Calculated properties

Crystal  Symmetry  Case  Theory  Result
W<sub>13</sub>Ta<sub>3</sub>  Amm2  -  r2SCAN meta-GGA  average volume per atom 16.3 Å3/atom
GaAl<sub>17</sub>Rh<sub>15</sub>Ir<sub>3</sub>  Cm  -  SG4  D(E) averaged from about 0.4 eV below to about 0.4 eV above E<sub>F</sub> 0.350 states/eV per atom
La<sub>2</sub>Mg (100)  Cmcm  7.6 Å thick film  r2SCAN meta-GGA  surface energy 0.82 J/m²
Zn<sub>4</sub>Cd<sub>2</sub>Mg<sub>2</sub>Te<sub>5</sub>Se<sub>3</sub>  Pm  -  HSE06 hybrid DFT  mean nearest-neighbour (NN) distance of tellurium for a coordination number of 4 2.717 Å; mean nearest-neighbour (NN) distance of selenium for a coordination number of 4 2.592 Å